Compound  Space group  Case  Functional  Remark  ΔE_sub [eV]
Y2CoS2Te2O14  P-1  Hf substituting for Y, 1 in 4  r2SCAN+rVV10  doubtful: it includes the strain energy of another functional's geometry  1.99
MoRu5  Amm2  Nb substituting for Mo, 1 in 6  MACE-MPA-0 (machine-learned potential)  -  -0.13
tetragonal Ru-Zn-Al compound Ru2ZnAl3  P4/mmm, #123  Li incorporated on the Zn sublattice, site fraction 1/4  r2SCAN+SOC  -  -0.06
YB4  P4/mbm  Ta substituting for Y, 1 in 8  r2SCAN+SOC  doubtful: it includes the strain energy of another functional's geometry  4.09